Calculated properties

With HISS, we obtain for a Zn vacancy with added H near the interface of amorphous Al2O3 on ZnO(11-20) (2.3 Å into the ZnO from interface 1) (remark: one site in one model; the same calculation in HSE06 missed its lab check) a +2/+1 trap level above the ZnO valence band edge of 1.09 eV, a +1/0 trap level above the ZnO valence band edge of 1.52 eV and a 0/-1 trap level above the ZnO valence band edge of 1.34 eV.
Calculations on Bi on Nb's site in amorphous NbN (mean over sites) with r2SCAN (remark: not checked against measurements; a learned potential made the glass; some hops differ from the host atom's; sites were chosen for an easy hop of the host's atom) yield a dopant–vacancy pair binding energy, adjacent Nb vacancy, positive if attractive of 0.52 eV and a difference in vacancy-mediated diffusion activation energy from Nb self-diffusion, taken as barrier difference less vacancy binding energy of -1.53 eV.
Calculations on Br/Rh(111) with 5.4 Br atoms nm⁻² adsorbed on the originally clean surface (0.75 nm² surface cell) with r2SCAN+rVV10 (remark: r2SCAN+rVV10's magnetism here may be an artefact) yield a mean net atomic charge (Bader) before modification, surface Rh that gains 1 added Br neighbours of -0.05 e, a Q_Bader (mean, after modification) of surface Rh bonded to 1 added Br of 0.07 e, a mean interatomic distance, prior to modification, along the Rh–Rh back bonds that stay intact, for surface Rh binding 1 added Br of 2.668 angstrom and a ⟨d(Rh–Rh)⟩ of the intact back bonds after modification for surface Rh bonded to 1 of the added Br atoms of 2.668 angstrom.
With HSE06 (partly with r2SCAN force constants) + T-matrix and Boltzmann transport, we obtain for a copper dopant on a gallium site in alpha-gallium(III) nitride (neutral charge state, spin moment 2 μ_B, orientationally averaged) (remark: the same calculation in r2SCAN missed its lab check; leaves out scattering by the defect's spin or reorientation; rough, as it's largely extrapolated to long waves; rough, as its electronic state depends on the k-points) a 300 K lattice thermal conductivity at a defect density of 1E21 cm-3 of 34.6 W m-1 K-1.
Calculations on the second transition state in the aqueous cleavage of the B-O bond of B(OH)2-OSi(OH)3 (a cluster model of borosilicate glass) by F⁻ (1 further explicit water, etchant at 1 mol/L, associative path; at this point: B-O breaks) with B3LYP-D4/C-PCM yield a r(B–O_leaving) of 2.431 angstrom and a magnitude of the imaginary vibrational frequency of 105 1/cm.
With r2SCAN+rVV10, we obtain for Mg-substituted Pbca Hf0.5Zr0.5O2 (3.12% of cation sites) carrying both compensating (1.56%) and uncompensated (1.56%) vacancies on the O sublattice (zero pressure, one Zr16Hf15MgO62 SQS) (remark: not checked against measurements) a smallest of the three pseudocubic lattice parameters of 5.012 angstrom, an intermediate axis length of the pseudocubic unit cell of 5.074 angstrom and a largest of the three pseudocubic cell lengths of 5.228 angstrom.
With HSE06, we obtain for a complex of a nitrogen dopant on an oxygen site and a tantalum dopant on a hafnium site in monoclinic hafnium dioxide [P21/c] (-1 charge state, spin-1/2, at the O site with 4 Hf neighbors at an average distance of 2.20 Å, near-C1 symmetry) a total spin-up minus spin-down population of the Hf atoms of 0.09 electrons, a total spin-up minus spin-down population of the N atoms of 0.03 electrons, a total spin-up minus spin-down population of the O atoms of 0.23 electrons and a total spin-up minus spin-down population of the Ta atoms of 0.66 electrons.
With harmonic transition-state theory on optB88-vdW//rev-vdW-DF2, we obtain for *IrF6 → *IrF5 + *F on C2H5*-precovered Ir(111), 4.8 C2H5* nm⁻² (surface cell area 1.03 nm²) (remark: the same calculation in rev-vdW-DF2 missed its lab check on clean surfaces' barriers; may be too fast, as any rise to the separated fragments isn't counted) a log10 of the forward rate constant in s⁻¹ at 200 °C of 5.1, a log10 of the forward rate constant in s⁻¹ at 300 °C of 6.4, a log10 of the forward rate constant in s⁻¹ at 400 °C of 7.3 and a log10(s_r) at 300 °C, with s_r the reactive sticking coefficient without blocking by the layer of 0.0.
Calculations on an O atom (neighbours Ga at 1.84 Å (which has 4 O), Ga at 1.97 Å (3 O), In at 2.14 Å (6 O); 2.52 Å from the defect) at an O vacancy with one H 2.6 Å away (charge -1; as H on metal; the missing O was bonded to 1 In and 2 Ga; the metals nearest to the vacant site are Ga at 1.4 Å, In at 1.9 Å, Ga at 2.1 Å, Zn at 3.1 Å and Ga at 3.4 Å) in In-Ga-Zn oxide (amorphous, 1:4:1 metal atomic ratio) with HSE06 on r2SCAN geometries (remark: such values missed their lab check; a learned potential made the glass; metals trap two of the electrons, and in HSE06 such forms are almost never as stable as charge +1) yield an oxygen-17 quadrupolar coupling C_Q of 5.76 MHz and a η_Q of 0.23.
Calculations on Os migration by the vacancy mechanism in RuSi [Pm-3m] (starting from Os on Si's site and a vacancy of Si, whose lowest pair has Os moved to Ru's site, rich limits set by the pure elements or spontaneous vacancies, ignoring other compounds) with PBEsol on r2SCAN geometries (remark: the same calculation in r2SCAN missed its lab check; may not be converged with the cell's size; diffusion in real samples may be far faster) yield an activation energy of diffusion with equilibrium vacancies, Ru-rich of 1.35 eV and an activation energy of diffusion with equilibrium vacancies, Si-rich of 2.27 eV.
Calculations on amorphous GeO2 with one added Ni atom (charge state -1, E_F at midgap, averaged over the lowest-energy site of each cell) with r2SCAN+rVV10 on r2SCAN geometries (remark: not checked against measurements; a learned potential made the glass; charge or spin leaves the guest in some cells) yield an insertion energy relative to bulk Ni of 2.94 eV and an E_sol (ref. free Ni atom) of -1.91 eV.
With HSE06, we obtain for O interstitial in an amorphous In-Zn mixed oxide (In:Zn = 1:3 by moles of metal) (site mean) (remark: a learned potential made the glass; not checked against measurements; it may sooner change its charge at some sites; a lower hop is often missed) a lowest single-hop barrier (charge -2, the spare oxide ion moves on) of 0.69 eV.
With r2SCAN, we obtain for O substituting for P at an undissociated screw dislocation in indium(III) phosphide [F-43m] (Burgers vector 1/2⟨110⟩, line along ⟨110⟩, core structure: glide set, reconstructed with a double period, one defect per 16.7 Å of line) (remark: this method missed its lab check in Si) a binding energy to the dislocation (positive = attractive) at a Fermi level 0.25 eV above the VBM of 1.25 eV and a binding energy to the dislocation (positive = attractive) at a Fermi level 0.93 eV above the VBM of 1.78 eV.
Calculations on amorphous Ru37Ta37N26 with one added Ge atom (relaxation started from the biggest holes in the network, averaged over sites) with r2SCAN (remark: a learned potential made the glass) yield a QTAIM charge of Ge at the saddle point of the hop with the smallest migration barrier of -0.26 e, a volume of the Bader basin of Ge at the easiest hop's saddle of 16.5 Å³, a magnetic moment of Ge at the saddle point of the lowest-barrier hop of 0 Bohr magnetons and a d_min(Ge–X), X = any atom, at the lowest-energy-barrier saddle point of 2.26 angstrom.
With r2SCAN, we obtain for a complex of a carbon dopant on a nitrogen site and a nitrogen-on-oxygen antisite defect in disilicon dinitride oxide [Cmc21] (charge +2, C1 symmetry, local vibrational mode: the 2nd highest of 2, mainly a stretch of Si-N, in a phonon gap) (remark: its lab check passed, but had no case like this; may lie within the host's longitudinal optical band) a mode frequency (harmonic) of 811 1/cm, a harmonic vibrational frequency with the defect's ¹⁴N replaced by ¹⁵N of 798 1/cm, a harmonic LVM frequency (defect carbon as ¹³C instead of ¹²C) of 809 1/cm and a harmonic LVM frequency ω with one ³⁰Si instead of ²⁸Si at a distance of 1.77 Å from the defect N atom of 805 1/cm.
Calculations on a Zn atom (bonded to 4 O at 1.95 to 2.13 Å) in amorphous In-Ga-Zn oxide (In:Ga:Zn = 2:1:3) (defect-free, quenched sample 5) with r2SCAN with semicore states (remark: such values missed their lab check; a learned potential made the glass) yield a C_Q (e²qQ/h) of ⁶⁷Zn of 21.8 MHz.
With optB88-vdW//rev-vdW-DF2, we obtain for the reaction HF* → F* + H* on Si-terminated IrSi(011) (axes b < a < c) precovered with 10.2 F per nm² (surface cell area 1.57 nm²) (remark: the same calculation in rev-vdW-DF2 missed its lab check on clean surfaces' barriers; the surface itself rearranges; the layer rearranges into a lower form than its reference; an adsorbed state may be short-lived; the layer has a lower arrangement that the search missed; counts from the reactant's rearranged layer; the search may have missed a lower arrangement of the layer; may include a further rebuilding of the surface) a reaction barrier measured from the adsorbed reactant of 0.86 eV.
With HISS, we obtain for a complex of a titanium dopant on a silicon site and a hydrogen interstitial defect in β-silicon nitride (net magnetization 1 μB (q = -2), 0 μB (q = -3), metastable geometry for q = -2) (remark: the pair isn't bound at some charges; this method missed its lab check) a charge-state transition level (−3/−2) referenced to the VBM of 6.15 eV and a charge-state transition level (−3/−2) under the CBM of 0.48 eV.
With rev-vdW-DF2, we obtain for Cu(Me-amd) adsorbed on Al/Cu-terminated η2-CuAl(001) (axes b < c < a) (Me-amd: N,N'-dimethylacetamidinate) a d_min(Cu–Al), adsorbate Cu to surface Al of 2.33 angstrom, a shortest bond from adsorbate Cu to surface Cu of 2.44 angstrom, a d_min(N–Al), adsorbate N to surface Al of 2.02 angstrom, an intra-adsorbate Cu–N bond length of 2.00 angstrom, a r_max(C–N), adsorbate-internal bonds of 1.48 angstrom and a length of the C–C bond in the adsorbed state of 1.50 angstrom.
Calculations on the transition state in the aqueous cleavage of the Ge-O bond of Ge(SiH3)3-OH (a cluster model of SiGe) by H2O2 (keeping its O-O bond) (3 further explicit waters, etchant at 1 mol/L, direct path with no adduct; at this point: Ge-O forms, Ge-O breaks and 4 H transfers) with B3LYP-D4/C-PCM yield a r(Ge–O_leaving) of 2.005 angstrom, a magnitude of the imaginary vibrational frequency of 311 1/cm, a Ge-O distance (forming bond) of 2.227 angstrom and an entering group–reaction centre–leaving group angle of 167 deg.
Calculations on an O atom (bonded to 2 In, 1 Ga and 1 Zn; 2.73 Å from the defect) at interstitial H (charge +1; as a hydroxyl; nearest metals Zn at 2.3 Å, Ga at 2.5 Å, In at 2.6 Å, In at 3.4 Å and In at 3.4 Å) in In-Ga-Zn oxide (amorphous, 4:1:1 metal atomic ratio) with r2SCAN (remark: such values missed their lab check; a learned potential made the glass; includes a lasting rearrangement of the glass) yield an oxygen-17 quadrupolar coupling C_Q of -1.08 MHz and a η_Q of 0.63.
With ωB97X-D3(BJ), we obtain for the gas-phase silylation Ir(acac)3 + SiH4 → Ir(SiH3)(acac)2 + Hacac (Hacac: acetylacetone (enol), acac: acetylacetonate) a length of the reacting Ir–O bond in the first reactant of 2.01 angstrom, a Mayer bond order in reactant 1 of the Ir–O bond involved in the reaction of 1.12, a first reactant's Hirshfeld charge on iridium of 0.36 e, a separation between the H and Si atoms of the second reactant's reacting bond of 1.48 angstrom and a Mayer's bond order for the reacting hydrogen-silicon bond in the second-listed reactant of 0.96.
Calculations on the reaction Ga-O + H2O → Ga-OH + H-O of one molecule with one Ga-O bond in glassy InGaZnO4 (for cleavage of an individual 1.91 Å Ga–O bond chosen for a low-lying transition state, target Ga bearing 5 O, departing O shared by 2 Ga and 1 In at 104° and 105° to that bond) with r2SCAN on r2SCAN+rVV10 geometries (remark: the same calculation in r2SCAN+rVV10 missed its lab check on reaction energies; a learned potential made the glass; other bonds change too; the search is unsure in glasses with a metal) yield a net reaction energy E_rxn (reference: molecule in vacuum and empty glass matrix, negative values favorable) of -0.39 eV.
Calculations on crystalline ZnTe (F-43m) containing 6.25 Sb_Te impurities per hundred Te sites (1.1×10²¹ cm⁻³) (regular array of uncharged dopant atoms, r2SCAN+rVV10-optimized cell of the undoped host, spin-orbit effects omitted) with HSE06 on r2SCAN geometries (remark: this method missed its lab check) yield a calculated E_g(charged) − E_g(neutral) for the undoped host with as many holes in jellium of -0.010 eV, a blue shift of the absorption edge of the undoped host at the same hole concentration in jellium of 0.460 eV, an optical mass of the pristine host at the same hole density with compensating jellium of 0.533 m0 and an unscreened plasmon energy of the undoped host at matched hole density in a homogeneous neutralizing background of 1.70 eV.